Calculated properties

[r²SCAN+D4] Bi2Sb2Se3Te3 [Cm], at 3 GPa: calculated band gap = 0.25 eV